We ran PBEsol ΔSCF on HSE06 geometries on an Al atom (bonded to 4 O at 1.79 to 1.89 Å and 1 F at 1.83 Å; bonded to the added F; 1.4 Å into the amorphous Al2O3 from the interface) at a Ga dangling bond (backed by three As) with added F (charge 0; 0.6 Å into the In0.5Ga0.5As from the interface) in a stack of Al2O3/In0.5Ga0.5As(110) (remark: atoms' shifts narrowly missed their lab check; one small model of the interface; the alloy is an ordered stand-in; the frozen core made Al's shifts 12% off in test molecules) and found that its aluminum 2p binding energy minus its average over the interior of the amorphous Al2O3 lacking the defect is -0.24 eV, its initial-state contribution to the Al 2p core-level shift relative to the mean line position inside defect-free amorphous Al2O3 is -0.06 eV and its total minus initial-state Al 2p BE shift, both measured from the mean line inside the amorphous Al2O3 with the defect absent is -0.18 eV.